Compound, System, Theory, Remark, IR intensity per cell with the field normal to the surface [km/mol]
amorphous SiO2 with 4.1 OH per nm², "band of the O-H stretch of weakly hydrogen-bonded OH bonded to Si (one mode per cell) at the reacting site after the step O-H* + SiMe3Cl → O-SiMe3* + HCl, 1.5 nm² cell", r2SCAN+rVV10, "not checked against measurements; one small patch, and a learned potential made the glass; the product may have lower forms", 6.4
"Si(100)-(2×1) with coadsorbed NH2 and H (one pair per dimer, all NH2 along one edge of the dimer row)", "band of the symmetric N-H stretch of NH2 bonded to Si (2 modes per cell) at the reacting site after the step N-H* + HfCl4 → N-HfCl3* + HCl, 1.2 nm² surface cell", r2SCAN+rVV10, "not checked against measurements; this method's intensities are noisy on Si and Ge, and weak ones by twofold or more; the product may have lower forms", 5.1
"β-Si3N4(0001) (NH2: 6.0 nm⁻², NH: 6.0 nm⁻²)", "band of the N-H stretch of hydrogen-bonded NH bonded to two Si (one mode per cell) at the reacting site after the step N-HfCl3* + NH3 → N-HfCl2(NH2)* + HCl (earlier: HfCl4 binds at N-H and loses Cl as HCl), 1.5 nm² surface cell", r2SCAN+rVV10, not checked against measurements; the product may have lower forms, 40